DFT results

VHf2IrO8 (Imm2), at 10 GPa
functional: PBE
density of states within about 0.4 eV of the Fermi level: 0.201 states/eV per atom

Cu2PI (P-6m2), at 3 gigapascals
functional: rev-vdW-DF2
density of states within about 0.4 eV of the Fermi level: 0.369 states/eV per atom

Sn2PdAu (P-31m)
functional: WC
remark: doubtful
density of states within about 0.4 eV of the Fermi level: 0.365 states/eV per atom

WMo2Zr3N6 (P3m1)
functional: r2SCAN
density of states within about 0.4 eV of the Fermi level: 0.369 states/eV per atom